Simulation summary

Q: What does r²SCAN give for Ca3Co4Ge4 [I-43m]?
A: The average volume per atom is 17.5 Å3/atom.

Task: estimate the RPBE result for Pd$_{3}$SbSn$_{2}$(010) [Cmcm].
Answer: γ$_{surf}$ 0.61 J/m2

Task: estimate the r²SCAN result for CuGaMg$_{2}$S$_{4}$ [I$\bar{4}$] (elements: metals).
Answer: minimum site-exchange energy of two unlike atoms 0.30 eV

Q: What does r2SCAN+rVV10 give for K3OI [Pm-3m]?
A: The formation energy is -1.44 eV per atom.

Q: What does r²SCAN give for the (112) surface of LiNi2Ru2CuSi2 [P-4m2] (remark: on (112), with the saddle 0.36 eV below the gas)?
A: The r2SCAN H$_{2}$O(g) dissociative chemisorption barrier is 0.00 eV.

Task: estimate the r2SCAN+rVV10 result for Gd2Os [Pnma] (remark: the magnetic order is undecided).
Answer: total magnetic moment per atom 4.86 μB per atom

Q: What does r2SCAN+rVV10, against HSE06's band edges give for Ag at an interstitial site in PdSe$_{3}$Si [C2/m]?
A: The donor level below the CBM is 0.17 eV, the acceptor ionization energy is 1.67 eV and the deepest defect energy level (above the VBM or below the CBM, whichever is closer) is 0.17 eV.

Task: estimate the rev-vdW-DF2 result for AsLaS$_{4}$ [P2$_{1}$/m].
Answer: formation energy -0.95 eV per atom